When monoclinic Pb5SnSe6 in P2/m is calculated with r2SCAN, the E_f is -0.6 eV atom⁻¹.
When hexagonal V4N2PAs (11-20) in P-6m2 (6.0 Å thick film) is calculated with PBEsol, the γ_surf is 2.0 J/m2.
We ran r2SCAN+SOC on orthorhombic BaCu2Si (100) in Pmmn (8.3 Å thick film) (remark: doubtful) and found that its DOS within ~0.2 eV of E_F is 0.461 states/eV per atom.
We ran optB88-vdW on a neutral B interstitial in Ta4CuTe4Se4 in I-4m2 (26-atom cell, from the pure elements) (remark: doubtful: it includes the strain energy of another functional's geometry) and found that its formation enthalpy is 1.7 eV.
When monoclinic NaGaTe2 in C2/m is calculated with WC, the atomic volume is 27 Å³/atom.
We ran PBEsol on tetragonal YbNi2Si2 (100) in I4/mmm (3.9 Å thick film) (remark: doubtful) and found that its DOS within ~0.2 eV of E_F is 1.433 states/eV per atom.
When monoclinic TaIrO4 (100) in C2/m (11.9 Å thick film) is calculated with r2SCAN+D3(BJ)-ATM, the ionization potential is 6.6 eV.
We ran PBEsol on orthorhombic TiWB2 in Pmc21 (remark: without LO-TO splitting) and found that its highest phonon wavenumber at q = 0 (without LO–TO splitting) is 701 cm^-1.
We ran HSE06 on MoCrAs2P2 in Cm and found that its E_f is -0.2 eV atom⁻¹.
We ran PBEsol on orthorhombic SrZn in Pnma and found that its DOS within ~0.4 eV of E_F is 0.903 states/eV per atom.
When Ga on the Sn site in monoclinic SnGeSi2O8 in P2/m (1/4 substitution) is calculated with r2SCAN+SOC (remark: doubtful: it includes the strain energy of another functional's geometry), the ΔE_sub is 0.3 eV.
We ran r2SCAN on Hf on the La site (site 1 of 2) in tetragonal MgLa3In12 in P4/mmm (1/6 substitution) and found that its unit-cell parameter a is 4.731 Å, its cell length c is 18.37 Å, its average nearest-neighbor distance at the 12-coordinate dopant site is 3.255 Å and its ΔV/V (per-atom volumes) is -2.490 %.